According to GGA-PBEsol, Ge5MoN8 [No. 51] (close pair) (remark: doubtful) has a binding energy Eb of the defect pair (negative for attraction) of -1.740 eV.

According to PBEsol+D3(BJ), CuMg7Si4 [No. 6] (far pair) (remark: doubtful: it includes the strain energy of another functional's geometry) has a binding energy Eb of the defect pair (negative for attraction) of -0.084 eV.

According to optPBE-vdW, Cd4GeP7Sr6 [No. 8] (far pair) (remark: doubtful: it includes the strain energy of another functional's geometry) has a binding energy Eb of the defect pair (negative for attraction) of 0.471 eV.

According to SevenNet-l3i5 (machine-learned potential), Sr5LuO12 [P1] (middle pair) (remark: doubtful: the cells may differ in a second way, such as a distortion that only some of them made, so their differences needn't come from the stated change) has a binding energy Eb of the defect pair (negative for attraction) of -0.572 eV.